First-principles data

Formula & Space group & System & experiment & Theory & Result \\
\hline
orthorhombic AlGeInLa₂Si & Imm2 & ε_[100] = +0.75%, uniaxial & - & GGA-PBEsol & a-axis length 4.339 Å; lattice constant b 4.387 Å; unit-cell parameter c 15.01 Å; mass per unit volume 6.049 g cm⁻³; average nearest-neighbour interatomic distance 2.721 Å; minimum first-shell distance around Al 2.439 Å \\
elpasolite CABB & - & ε_[111] = -0.75%, uniaxial & unstrained Cs2AgBiBr6 (cubic double perovskite, Fm-3m): a = 11.25 Å (single crystal, 298 K) & GGA-PBEsol & a-axis length 11.18 Å; mass per unit volume 5.047 g cm⁻³; average nearest-neighbour interatomic distance 2.997 Å; minimum first-shell distance around Bi 2.840 Å; maximum distance from Bi to its first-shell neighbors 2.840 Å; avg. transverse strain εT 0.279 % \\